Calculated properties

| Crystal | Space group | System | Theory | Remark | Result |
|---|---|---|---|---|---|
| antipolar orthorhombic (Pbca) ZrO2 co-doped with 6.25 cat.% Ca and 12.5 cat.% Ta | - | zero external stress, random alloy modelled by one Zr26Ta4Ca2O64 SQS | r²SCAN+rVV10 | not checked against measurements | shortest pseudocubic lattice parameter 5.026 Å; intermediate pseudocubic lattice parameter 5.083 Å; longest pseudocubic axis 5.254 Å |
| a-InGaZnO (In:Ga:Zn = 2:1:3) | - | O atom (bonded to 2 Ga and 1 Zn; 2.57 Å from the defect) at an O vacancy (charge +2; the missing O was bonded to 1 Ga and 3 Zn; nearest metals Zn at 2.2 Å, Ga at 2.2 Å, Zn at 2.2 Å, Zn at 2.6 Å and Ga at 3.2 Å) | r2SCAN meta-GGA | not checked against measurements; a learned potential made the glass; includes a lasting rearrangement of the glass; without the cell's charged background, about 0.2 eV higher per unit of positive charge; with the core hole its sign may differ | initial-state O 1s core-level shift (CLS) from the mean O binding energy in the defect-free film 0.72 eV; change in the atom's initial-state O 1s binding energy on introducing the defect 0.27 eV |
| conversion of [Co(H2PO4)2(H2O)4] to [Co(H2PO4)3(H2O)3]⁻ in water by uptake of one H2PO4⁻ anion and loss of H2O | - | ligand, in any protonation state: phosphate | PBE0-D3(BJ)/SMD//B3LYP-D4 with no outer waters | the same calculation in ωB97M-V/SMD missed its lab check; the method's mean absolute error on like measurements is 10.0 log units | binding constant expressed as log10 K at 25 °C 4.6 |
| the gas-phase dissociative ionization e⁻ + Zr(NHtBu)(OMe)3 → Zr(NHtBu)(OMe)2⁺ (rearranged) + OCH3 + 2 e⁻ | - | - | B2GP-PLYP-D3(BJ)//ωB97X-D3(BJ) | not checked against measurements | thermochemical threshold at 0 K 10.41 eV |
| F-43m CdTe host with arsenic incorporated at 3.12% of the tellurium lattice positions (4.5×10²⁰ cm⁻³) | - | periodically repeated neutral impurity, at the pure host's r2SCAN+rVV10 lattice constants, SOC not included | TASK on r²SCAN geometries | not checked against measurements | rigid-band EV − EF of the undoped host at the same hole density 0.127 eV; Fermi-level DOS of the undoped crystal in the rigid-band approximation (RBA) at the same hole density p 5.4e+21 per eV per cm³ |
| adsorbate-free Ru(0001) | - | Cl atom (bonded to Ta, and to Ru of the surface; one of 2 alike) of intact adsorbed TaCl5, coverage = 0.99/nm2 | RPBE ΔSCF on r²SCAN+rVV10 geometries | not checked against measurements | ΔEB(Cl 2p3/2) + Φ(adsorbate-free surface), relative to the average over 5 Cl bonded to Ta in gaseous TaCl5 -1.93 eV |
| amorphous Ga-Zn oxide (Ga:Zn = 1:1) | - | Ga atom (bonded to 4 O; 3.61 Å from the defect) at an O vacancy holding one H (charge +1; as H on metal; the missing O was bonded to 2 Ga and 1 Zn; nearest metals Ga at 1.8 Å, Ga at 2.7 Å, Zn at 3.0 Å, Zn at 3.5 Å and Ga at 3.6 Å) | r2SCAN meta-GGA | not checked against measurements; a learned potential made the glass; without the cell's charged background, about 0.2 eV higher per unit of positive charge; with the core hole its sign may differ | initial-state Ga 1s core-level shift (CLS) from the mean Ga binding energy in the defect-free film -0.13 eV; change in the atom's initial-state Ga 1s binding energy on introducing the defect 0.13 eV |
| wurtzite GaN | - | fluorine–fluorine complex (F_N–F_N), charge +1, spin 1/2, about C1 symmetry, nucleus: Ga with 3 N at 1.93 to 1.96 Å, 3.09 Å from the atom with the most spin | PBEsol on HSE06 geometries | this charge is never the stable one; the isotropic part lacks core polarization | ⁶⁹Ga isotropic hyperfine coupling 563 MHz; anisotropic part (A∥ − a_iso)/2 of the ⁶⁹Ga hyperfine interaction 27.1 MHz |
| As2Se3 | C2/m, no. 12 | substitutional rhenium impurity at the arsenic site, 4i site, CN = 6 (Se), mean d = 2.68 Å | r²SCAN+rVV10 with HSE06 band edges | spin-orbit coupling matters here, and is left out; less sure for a partly filled d or f shell; a charge may not be stable; this method missed its lab check | E(+2/+1) - E_VBM 0.21 eV; E_CBM - E(+2/+1) 0.85 eV |
| monoclinic ZrO2 | - | gallium–aluminum complex (Ga_Zr–Al_Zr), minimum-energy configuration at every charge state | HSE06 hybrid DFT | not checked against measurements | change in defect formation energy at -1.5% volumetric strain under hydrostatic deformation, charge state 0 -81 meV; change in defect formation energy at +1.5% volumetric strain under hydrostatic deformation, charge state 0 78 meV; formation energy at -2% (001) biaxial strain relative to the unstrained crystal, q = 0 -562 meV; formation energy at +2% (001) biaxial strain relative to the unstrained crystal, q = 0 310 meV; change in defect formation energy at -1% strain under uniaxial stress along [100], charge state 0 -74 meV; change in defect formation energy at +1% strain under uniaxial stress along [100], charge state 0 67 meV |
| near-interface C_O plus H in an a-Al2O3/a-InGaZnO4 stack | - | 6.9 Å into the a-InGaZnO4 from interface 1 | r2SCAN meta-GGA | one site in one model; includes a wider rearrangement of the stack; an unsure charge correction; its depth differs with its charge; not checked against measurements | binding energy Eb referenced to an isolated H atom, positive for a bound state, with the defect charge unchanged at +4 1.07 eV |
| F-43m BAs host with selenium incorporated at 1.56% of the arsenic lattice positions (5.7×10²⁰ cm⁻³) | - | periodic neutral impurities, r2SCAN lattice of the undoped host | r2SCAN meta-GGA | not checked against measurements | SOC correction to EF − EC in a rigid-band model of the pristine host at equal electron density -0.001 eV |